ωB97M-V//ωB97X-D3(BJ) predicts that NH$_{2}$⁻ formation from gaseous Se(NH$_{2}$)$_{2}$ by electron-induced ion-pair dissociation, leaving Se(NH$_{2}$)⁺ (remark: not checked against measurements; spin-contaminated) has a thermodynamic threshold energy at 0 K of 10.16 eV. r²SCAN-D4//ωB97X-D3(BJ) predicts that the reaction TaOF$_{2}$(g) + e⁻ → TaF$_{2}$⁺(g) + O⁻(g) + e⁻ (remark: not checked against measurements) has a thermodynamic threshold energy at 0 K of 14.67 eV. PBE0-D3(BJ)//ωB97X-D3(BJ) gives the gas-phase dissociative ionization e⁻ + CH2OMe → CH3OCH⁺ + H + 2 e⁻ (parent molecule: methoxymethyl radical) (remark: not checked against measurements) a thermodynamic threshold energy at 0 K of 11.67 eV. B2GP-PLYP-D3(BJ)//ωB97X-D3(BJ) gives OH⁻ formation from CoF$_{2}$(OH) by gas-phase DEA with loss of neutral CoF$_{2}$ (remark: not checked against measurements) a thermodynamic threshold energy at 0 K of 0.15 eV. PBE0-D3(BJ)//ωB97X-D3(BJ) predicts that PF$_{3}$⁻ formation from Ni(CO)(PF$_{3}$) by gas-phase DEA with loss of neutral Ni(CO) (remark: not checked against measurements) has a thermodynamic threshold energy at 0 K of 1.86 eV. CCSD(T)//ωB97X-D3(BJ) predicts that the TaHCl$_{3}$⁺ + Cl + 2e⁻ channel in electron ionization of gaseous TaHCl$_{4}$ (remark: not checked against measurements) has a thermodynamic threshold energy at 0 K of 11.29 eV. r²SCAN-D4//ωB97X-D3(BJ) gives the gas-phase ion-pair formation e⁻ + GeF3Br → GeF2Br⁺ + F⁻ + e⁻ (remark: not checked against measurements) a thermodynamic threshold energy at 0 K of 11.06 eV. B2GP-PLYP-D3(BJ)//ωB97X-D3(BJ) gives the ionizing collision of an electron with a free SiFBrI molecule producing SiBrI + F⁺ + 2e (remark: not checked against measurements) a thermodynamic threshold energy at 0 K of 22.05 eV. B2GP-PLYP-D3(BJ)//ωB97X-D3(BJ) predicts that the gas-phase dissociative electron attachment e⁻ + CoClBr2 → CoBr2⁻ + Cl (remark: not checked against measurements) has a thermodynamic threshold energy at 0 K of -1.12 eV. PBE0-D3(BJ)//ωB97X-D3(BJ) gives the gas-phase DI process e⁻ + Mo(C2H4)(CO)5 → 2e⁻ + Mo(CO)5⁺ + C2H4 (remark: not checked against measurements) a thermodynamic threshold energy at 0 K of 9.49 eV. PBE0-D3(BJ)//ωB97X-D3(BJ) predicts that the gas-phase dissociative electron attachment e⁻ + NHiPr → (CH3)2CNH + H⁻ (parent molecule: isopropylaminyl radical) (remark: not checked against measurements) has a thermodynamic threshold energy at 0 K of 0.46 eV. r²SCAN-D4//ωB97X-D3(BJ) predicts that the ionizing collision of an electron with a free PtO(OH)$_{2}$ molecule producing Pt(OH)$_{2}$ + O⁺ + 2e (remark: not checked against measurements; a ground state's spin is unsure) has a thermodynamic threshold energy at 0 K of 17.17 eV. CCSD(T)//ωB97X-D3(BJ) gives the gas-phase dissociative electron attachment e⁻ + YCl2(SMe) → YCl2 + SMe⁻ (remark: not checked against measurements) a thermodynamic threshold energy at 0 K of 1.97 eV. r²SCAN-D4//ωB97X-D3(BJ) predicts that the gas-phase dissociative ionization e⁻ + ZnMe(nBu) → Zn(nBu)⁺ + CH3 + 2 e⁻ (remark: not checked against measurements) has a thermodynamic threshold energy at 0 K of 9.70 eV. r²SCAN-D4//ωB97X-D3(BJ) predicts that the gas-phase electron-impact dissociative ionization e + HfCl$_{4}$(NH$_{3}$) → HfCl$_{4}$⁺ + NH$_{3}$ + 2e (remark: not checked against measurements) has a thermodynamic threshold energy at 0 K of 12.14 eV. r²SCAN-D4//ωB97X-D3(BJ) predicts that the gas-phase dissociative ionization e⁻ + Co(CO)(NO)(CNMe) → Co(CO)(CNMe)⁺ + NO + 2 e⁻ (CNMe: methyl isocyanide) (remark: not checked against measurements) has a thermodynamic threshold energy at 0 K of 8.60 eV. CCSD(T)//ωB97X-D3(BJ) predicts that the reaction GaCl(AsH$_{3}$)(g) + e⁻ → Ga(AsH$_{3}$)⁺(g) + Cl⁻(g) + e⁻ (remark: not checked against measurements) has a thermodynamic threshold energy at 0 K of 6.55 eV. CCSD(T)//ωB97X-D3(BJ) predicts that the SiF$_{2}$I + F⁻ channel of DEA to gaseous SiF$_{3}$I (remark: not checked against measurements) has a thermodynamic threshold energy at 0 K of 3.45 eV. CCSD(T)//ωB97X-D3(BJ) predicts that the gas-phase electron-impact dissociative ionization e + SiH(OSiH$_{3}$) → SiH⁺ + SiH$_{3}$O + 2e (remark: not checked against measurements) has a thermodynamic threshold energy at 0 K of 13.25 eV. PBE0-D3(BJ)//ωB97X-D3(BJ) gives the gas-phase dissociative ionization e⁻ + HfCp2Br2 → HfCp2Br + Br⁺ + 2 e⁻ (remark: not checked against measurements) a thermodynamic threshold energy at 0 K of 15.68 eV. ωB97M-V//ωB97X-D3(BJ) predicts that the gas-phase ion-pair formation e⁻ + InMe(NMe2) → In(NMe2)⁺ + CH3⁻ + e⁻ (remark: not checked against measurements) has a thermodynamic threshold energy at 0 K of 7.62 eV. B2GP-PLYP-D3(BJ)//ωB97X-D3(BJ) gives the gas-phase dissociative electron attachment e⁻ + CrO2Cl2 → CrO2Cl⁻ + Cl (remark: not checked against measurements; the double hybrid and the other functionals disagree) a thermodynamic threshold energy at 0 K of 1.30 eV. B2GP-PLYP-D3(BJ)//ωB97X-D3(BJ) predicts that the gas-phase dissociative ionization e⁻ + SiMe(NH2)3 → SiMe(NH2)2 + NH2⁺ + 2 e⁻ (remark: not checked against measurements) has a thermodynamic threshold energy at 0 K of 15.79 eV. PBE0-D3(BJ)//ωB97X-D3(BJ) gives the gas-phase dissociative ionization e⁻ + TaF5(PMe3) → TaF5⁺ + PMe3 + 2 e⁻ (remark: not checked against measurements) a thermodynamic threshold energy at 0 K of 14.56 eV. r²SCAN-D4//ωB97X-D3(BJ) gives the gas-phase dissociative ionization e⁻ + GeHF3 → GeHF2 + F⁺ + 2 e⁻ (remark: not checked against measurements) a thermodynamic threshold energy at 0 K of 22.89 eV. r²SCAN-D4//ωB97X-D3(BJ) gives the reaction H$_{2}$S(g) + e⁻ → SH⁺(g) + H⁻(g) + e⁻ (remark: not checked against measurements) a thermodynamic threshold energy at 0 K of 13.46 eV. B2GP-PLYP-D3(BJ)//ωB97X-D3(BJ) predicts that the formation of the CH$_{3}$CHCH⁺/H⁻ ion pair (cation rearranged) in electron collisions with free C$_{3}$H$_{6}$ molecules (parent molecule: propene) (remark: not checked against measurements) has a thermodynamic threshold energy at 0 K of 11.46 eV. r²SCAN-D4//ωB97X-D3(BJ) gives the gas-phase ion-pair formation e⁻ + benzotriazole → C6H4N3⁺ (SMILES c1ccc2c(c1)[N]N=N2) + H⁻ + e⁻ (remark: not checked against measurements; a ground state's spin is unsure) a thermodynamic threshold energy at 0 K of 12.87 eV. ωB97M-V//ωB97X-D3(BJ) predicts that the gas-phase dissociative ionization e⁻ + Sc(OMe)2 → Sc(OMe)⁺ + OCH3 + 2 e⁻ (remark: not checked against measurements; unsure, as CCSD(T) disagrees) has a thermodynamic threshold energy at 0 K of 10.60 eV. PBE0-D3(BJ)//ωB97X-D3(BJ) predicts that the gas-phase dissociative ionization e⁻ + SiMe2Ph → SiMe2⁺ + Ph + 2 e⁻ (remark: not checked against measurements) has a thermodynamic threshold energy at 0 K of 10.88 eV. PBE0-D3(BJ)//ωB97X-D3(BJ) predicts that the gas-phase dissociative ionization e⁻ + Ni(C2H4)(CO)3 → Ni(CO)3⁺ + C2H4 + 2 e⁻ (remark: not checked against measurements; the double hybrid and the other functionals disagree) has a thermodynamic threshold energy at 0 K of 8.55 eV. ωB97M-V//ωB97X-D3(BJ) predicts that H⁻ formation via the gas-phase ion-pair process SbH + e → H⁻ + Sb⁺ + e (remark: not checked against measurements; an atom's spin-orbit lowering may be too small) has a thermodynamic threshold energy at 0 K of 10.34 eV.